Simulation summary

Within ωB97M-V/SMD//B3LYP-D4 with no outer waters, the [VO(HO₂)(O₂)(H₂O)] species in an aqueous medium (roughly pentagonal pyramidal, singlet, ligand bound by 3 O and 1 OH, protonated at coordinated O; ligand, in any protonation state: peroxide) is found to have a lowest Wiberg bond order from V to the ligand's O of 0.68, a highest Wiberg bond order from V to the ligand's O of 0.80, a Wiberg bond order from V to the ligand's OH of 0.34, a WBI(V–O_oxo) of 1.99 and a Wiberg bond index (WBI) of the V–water bond of 0.32.